Simulation summary

Formula, Method, Remark, Activation energy (Ea) relative to the adsorbed reactant state [eV]
SiH₂(a) → SiH(a) + H(a) on the Si-terminated (10-12) face of NbSi₂, r2SCAN+rVV10//rev-vdW-DF2, the same calculation in rev-vdW-DF2 missed its lab check, 0.01
SiH₃I(a) → SiH₃(a) + I(a) on the Si-terminated (111) face of CoSi₂, RPBE//rev-vdW-DF2, "the reactant is unbound in this method, so this means little", 0.74